First-principles data

r2SCAN + spin-orbit coupling run on Bi2MgSe4 (Fd-3m) finished: band gap Eg including spin-orbit coupling (r2SCAN) = 1.13 eV